First-principles data

HSE06-D3(BJ)//r2SCAN+rVV10 gives the etch step *OH + *OH → *O + H2O(g) (H2O forming from OH and a neighbouring OH; once the site has reacted with 2 HF) on pristine rutile SnO2(110) (supercell cross-section 1.29 nm²) (remark: not checked against measurements; a better way to the gas may need less; sensitive to the slab's thickness) a desorption energy E_des of the volatile product of 2.05 eV.

ωB97M-V/SMD//B3LYP-D4 predicts that H3O⁺-assisted cleavage of the Ge–Si bond by HF in water for the GeH(OH)2-SiH3 cluster model of SiGe (associative reaction path, 1 M etchant as a preformed complex, 3 added explicit waters) (remark: this method missed its lab check; ωB97M-V's barriers for Ge and SiGe are far above those from measured etch rates) has a Gibbs free energy barrier at 25 °C (largest rise from the reactants or any preceding minimum, including off-path minima) of 177.7 kJ/mol and a log10 of the per-bond transition state theory rate in s⁻¹ at 25 °C with 1 M preformed etchant complex of -18.3.

r²SCAN predicts that an O atom (bonded to 1 In and 2 Ga; 1.99 Å from the defect) at interstitial H (charge -1; as a hydroxyl; nearest metals Ga at 2.5 Å, Ga at 2.6 Å, In at 2.7 Å, In at 3.2 Å and Ga at 3.2 Å) in amorphous In-Ga oxide (In:Ga = 1:2) (remark: not checked against measurements; a learned potential made the glass; metals trap two of the electrons, and in HSE06 such forms are almost never as stable as charge +1; without the cell's charged background, about 0.2 eV higher per unit of positive charge; with the core hole its sign may differ) has an O 1s binding energy shift without final-state effects, relative to the O average in the defect-free film of -0.45 eV and a ΔE_B(O 1s, initial state) with respect to the same site in the defect-free cell of 0.13 eV.

HSE predicts that a Ga vacancy near the interface of Al2O3 on As-terminated In0.5Ga0.5As(001) (2.4 Å into the In0.5Ga0.5As from interface 1, the upper As-terminated (001) face of In0.5Ga0.5As against Al2O3, at a site bonded to 4 As) (remark: one site in one model; one charge is only metastable; includes a wider rearrangement of the stack; not converged with the cell's size; a lower state of another sort isn't counted; this method missed its lab check) has a thermodynamic charge transition level ε(0/-1) referenced to the In0.5Ga0.5As valence band maximum of -0.66 eV, a depth of the (0/-1) level below the In0.5Ga0.5As conduction band minimum of 1.18 eV, a (0/-1) charge transition level above the a-Al2O3 VBM of 3.41 eV and a trap level (0/-1) below E_C of a-Al2O3 of 2.03 eV.

RPBE on PBEsol geometries predicts that Y on Ta's site at the ⟨100⟩ edge dislocation in Ta (Im-3m) (Burgers vector ⟨100⟩, line along ⟨011⟩, glide plane (011), one defect per 9.3 Å of line) (remark: the same calculation in r2SCAN missed its lab check) has a segregation energy to the dislocation, sign chosen so that positive means attraction of 2.25 eV.

PBE0-D3(BJ) on r2SCAN+rVV10 geometries predicts that the reaction B-O + HCl → B-Cl + H-O of one molecule with one B-O bond in borosilicate glass with a 4:15 molar ratio of boron to silicon (model composition Si30B8O72) (one scissile bond (1.36 Å, chosen for a low TS), attacked B center bound to 3 O, leaving-group O to 1 B and 1 Si at 138° to the scissile bond) (remark: the glass is a bond-switching model) has a calculated E_LUMO − E_HOMO at Γ for the starting cell without the molecule of 8.28 eV and a calculated zone-center band gap of the supercell with the intact molecule next to the reaction site of 8.20 eV.

RPBE at r2SCAN's lattice predicts that substitutional Y on the Zr site neighboring substitutional N on the O site in monoclinic ZrO2 (net charge +3, oxygen site of coordination number 3, defect symmetry C1) has a ⟨d(N–O)⟩ over 2 O neighbors of the defect N of 1.370 Å.

RPBE gives a dangling bond on a Ge atom back-bonded to three O atoms near the interface between nitrided GeO2 and Ge(001) (5.1 Å into the amorphous GeO2 from interface 1, total charge 0, reaction: Ge• + HCl → Ge-Cl + H) (remark: one path at one site in one model; the released atom ends up bonded, not free; not checked against measurements) an activation energy of the forward reaction of 0.99 eV, an activation energy for the reverse reaction, E_a,r of 1.10 eV and a reaction energy of -0.11 eV.

r2SCAN+rVV10 gives the reaction La-O + HCl → La-Cl + H-O of one molecule with one La-O bond in amorphous-phase La2Si2O7 (product, typical 2.51 Å bond, attacked La [7 O], leaving O [1 Si, 2 La, 97° and 136° to the bond]) (remark: a learned potential made the glass; other bonds change too; the molecule falls apart with no barrier; the attacked bond doesn't fully break) a distance of the departing oxygen atom from the attacked lanthanum atom of 2.85 Å, an interatomic distance from the attacked La center to the Cl of the reacting molecule of 2.98 Å, a r(Cl_mol···H_transferred) of 1.85 Å and a leaving O–transferred H separation of 1.00 Å.

r2SCAN+rVV10 predicts that the reaction Zn-O + H2O → Zn-OH + H-O of one molecule with one Zn-O bond in amorphous-phase ZnSnO3 (at one 1.98 Å bond picked for a low product, with the attacked Zn bonded to 5 O, and the leaving O to 2 Zn and 2 Sn at angles of 94°, 102° and 108° to the bond, in the product) (remark: a learned potential made the glass; other bonds change too; the attacked bond doesn't fully break) has a distance of the departing oxygen atom from the attacked zinc atom of 2.27 Å, an interatomic distance from the attacked Zn center to the O of the reacting molecule of 2.18 Å, a r(O_mol···H_transferred) of 3.23 Å and a leaving O–transferred H separation of 1.08 Å.

LC-ωPBE-D3(BJ)/SMD//B3LYP-D4 predicts that H2O2/HCl oxidation of the Ge-Ge bond in Ge(OH)3-GeH3, a cluster model of germanium, in water (3 further explicit waters, etchant at 1 mol/L, its parts already together, a second alternative to the lowest path found, multistep oxidation) (remark: this method missed its lab check; rough, as a constrained structure stands in for a saddle; ωB97M-V's barriers for Ge and SiGe are far above those from measured etch rates) has a Gibbs free energy barrier at 25 °C (largest rise from the reactants or any preceding minimum) of 177.5 kJ/mol.

r2SCAN+rVV10 predicts that an Ir atom (bonded to 5 C, and to 4 Cu of the surface) of intact adsorbed (1,3-cyclohexadiene)(methylcyclopentadienyl)iridium on Cu(111) (clean surface) (adsorbed at a surface density of 0.67 × 10¹⁴ per cm²) (remark: partly dissociated, with a bond stretched by over 18%) has a d_min(Ir–C) of 2.15 Å, a distance from Ir to its farthest bonded C neighbor of 2.20 Å, a shortest Ir(adsorbate)–Cu(surface) bond length of 2.45 Å, a maximum Ir–Cu bond distance to the substrate of 2.92 Å and a vertical distance above the highest heavy atom of the adsorbate-free surface of 2.0 Å.

rev-vdW-DF2 gives AlMe2(OiPr) adsorbed on W(110), with half a layer of O in threefold hollows (2×1) (coverage 0.88 per nm², reacted: split into AlC4H10O (on O and W) and CH3 (on W), 1 Al-C bond opened) (remark: not checked against measurements; counts from the monomer, though the vapour can be largely dimers; other products may be lower) a reactive chemisorption energy, gas-phase reference (negative = exothermic) of -2.43 eV.

rev-vdW-DF2 gives the band of the O-H stretch of hydrogen-bonded OH bonded to Si (the lower in wavenumber of 2 such; one mode per cell) at the reacting site before the step Zr-O-H* + HfCl4 → Zr-O-HfCl3* + HCl (earlier: ZrCl4 binds at O-H and loses Cl as HCl, then H2O replaces the grafted group's Cl with OH, releasing HCl (three times)) on α-cristobalite SiO2(101) with 4.9 single silanols per nm² (1.6 nm² cell) (remark: such values missed their lab check in r2SCAN+rVV10) a harmonic frequency of 3196 cm-1.

r²SCAN gives an O atom (bonded to 1 In, 1 Ga and 2 Zn; 3.75 Å from the defect) at interstitial H (charge -1; as H on metal; nearest metals Ga at 1.6 Å, Ga at 1.9 Å, Zn at 3.1 Å, In at 3.1 Å and Ga at 3.4 Å) in amorphous oxide with a metal composition of In:Ga:Zn = 2:1:2 (remark: not checked against measurements; a learned potential made the glass; usually not the lowest form at this charge; includes a lasting rearrangement of the glass; without the cell's charged background, about 0.2 eV higher per unit of positive charge; with the core hole its sign may differ) an O 1s binding energy shift without final-state effects, relative to the O average in the defect-free film of 0.12 eV and a ΔE_B(O 1s, initial state) with respect to the same site in the defect-free cell of -0.20 eV.

HSE06 on r2SCAN geometries predicts that an H atom (of a hydroxyl; nearest O at 0.972 and 2.00 Å; its O has Zn at 2.06 Å (which has 4 O), Zn at 2.07 Å (4 O), Zn at 2.12 Å (4 O)) at interstitial H (charge +1; as a hydroxyl; nearest metals Zn at 2.3 Å, Zn at 2.4 Å, Zn at 2.5 Å, Zn at 2.8 Å and In at 3.3 Å) in amorphous In-Zn oxide (In:Zn = 1:3) (remark: such values missed their lab check, which had only other elements; a learned potential made the glass; includes a lasting rearrangement of the glass) has a ²H QCC (C_Q) of 0.284 MHz and a quadrupole asymmetry parameter η of 0.06.

HSE gives a Mg vacancy defect neighboring substitutional Ga on the Mg site in Mg1 O1 (energetically preferred configuration in each charge state) (remark: the supercell may bias an open shell's anisotropy; not checked against measurements) a Fermi level above E_V at which the stable charge state changes between +1 and 0, for a hydrostatic volume change of -1.5% of 0.398 eV, a Fermi level above E_V at which the stable charge state changes between +1 and 0, for a hydrostatic volume change of +1.5% of 0.426 eV, a defect level (+1/0) above E_v with -2% biaxial strain in the (001) plane, in the energetically preferred orientation of 0.321 eV, a defect level (+1/0) above E_v with +2% biaxial strain in the (001) plane, in the energetically preferred orientation of 0.404 eV, a defect level E(+1/0) − E_v in the most stable orientation, uniaxially stressed along [110] to -1% strain of 0.360 eV and a defect level E(+1/0) − E_v in the most stable orientation, uniaxially stressed along [110] to +1% strain of 0.379 eV.

ωB97M-V//ωB97X-D3(BJ) gives gaseous P(NH2)(NHtBu)2 (name: aminobis(tert-butylamino)phosphine) (remark: not checked against measurements) a vertical IP of 7.89 eV and an adiabatic ionization potential of 6.84 eV.

LAK on r2SCAN geometries gives a Zn atom (bonded to 4 O at 1.90 to 2.04 Å) in amorphous In-Zn oxide (In:Zn = 1:2) (defect-free, quenched sample 4) (remark: such values missed their lab check; a learned potential made the glass; the sign means little, as η is near 1) an electric quadrupole interaction constant C_Q(⁶⁷Zn) of 12.6 MHz.

HSE predicts that substitutional Gd on the Al site in Al1 Ga3 P4 (P-43m) (atomically ordered alloy) has a shortest Gd–P separation, defect charge 0 of 2.66 Å and an off-center distance of the Gd dopant, charge state 0 of 0.04 Å.

RPBE on rescaled r2SCAN geometries predicts that a free-standing 0.21 nm thick (01-12) film of Al3 Pt2 (P-3m1) (3-atomic-layer film with current flowing along [01-1-1] at 300 K) (remark: not checked against measurements) has a ballistic conductance normalised to width of 0.877 G₀/nm, a ballistic electrical conductance divided by cross-section area of 0.317 ×10¹⁵ S/m², a ballistic conductance per unit area normalised by its bulk value of 0.730 and a relative conductivity σ/σ_bulk (constant-τ approximation, same τ for both) of 0.394.

PBEsol on rescaled r2SCAN geometries gives an additional F atom in a-Ru37Ta37N26 (in one cell, at the most stable site, with nearby atoms Ta 2.21, Ta 2.22, N 2.53, Ta 2.55 Å away, without zero-point energy) (remark: not checked against measurements; a learned potential made the glass) an incorporation energy per atom at the most stable site (F2 gas reference) of -3.95 eV.

rev-vdW-DF2 gives Pb on Sn's site in free-standing monolayer 1T-SnSe2 (remark: a lower bound, as the guest's own compounds aren't counted; not checked against measurements) a formation energy of the neutral defect under Sn-rich conditions, with μ_Pb referenced to fcc Pb of 1.04 eV and a formation energy of the neutral defect under Se-rich conditions, with μ_Pb referenced to fcc Pb of 0.23 eV.

r2SCAN-D4/SMD//B3LYP-D4 gives SiH(CH3)2-OSiH3 (cluster model of a silylated oxide or low-k film) undergoing Si-O bond cleavage in water by HF with H3O⁺ (3 additional explicit water molecules, 1 M preassociated etchant, direct pathway without adduct formation) (remark: this method missed its lab check; the change with temperature is unreliable) a log10 of the per-bond transition state theory rate in s⁻¹ at 80 °C with 1 M preformed etchant complex of 0.9.